Pt-Au compound PtAu2 (C2/m), +2.4% uniaxial strain parallel to [100]; EAM (force field); average volume per atom: 17.3 Å³/atom
WFe3Si2 (tungsten iron silicide) (P4/mmm), -0.75% uniaxial strain parallel to [100]; SevenNet-0 (machine-learned potential); average volume per atom: 11.6 Å³/atom
K2LiAlH6 (potassium lithium aluminum hydride) (Fm-3m); DFT-PBEsol; average volume per atom: 11.4 Å³/atom
Mg5S4Te (I-4m2); DFT (LDA); average volume per atom: 24.2 Å³/atom
CsRbTe (P42/mmc); DFT-PBEsol; average volume per atom: 53.7 Å³/atom
Ag2CdSiS4 (Pmn21), (010) biaxial strain, ε = +2.4%; r2SCAN+D3(BJ)+SOC; average volume per atom: 22.2 Å³/atom
Ca-Mg compound CaMg7 (P-6m2); MEAM (force field); average volume per atom: 24.9 Å³/atom
Zr-Fe-Al-Ga compound Zr4Fe4AlGa (C2/m); DFT-r2SCAN; average volume per atom: 16.0 Å³/atom